- Cu2CdSiS2Te2 (C2): DFT-LDA aggregate shear-wave velocity VS 2.261 km/s, Debye temperature ΘD from the average sound velocity 268.3 K
- Hf2TaCN2 (I4mm): r²SCAN ΔHf -1.41 eV per atom
- TiNbGaC (P6_3mc): GGA-PBEsol single-crystal elastic constant C33 282.9 GPa, single-crystal elastic constant C44 129.6 GPa, isotropic Poisson ratio (VRH) 0.233, polycrystalline longitudinal sound velocity 6.945 km/s, aggregate shear-wave velocity VS 4.099 km/s, Debye temperature ΘD from the average sound velocity 565.3 K
- Ga3Al5As4Sb4 (R3m): PET-OMAD-S (machine-learned potential) (remark: without LO-TO splitting) maximum zone-center phonon frequency (no LO-TO splitting) 354 cm^-1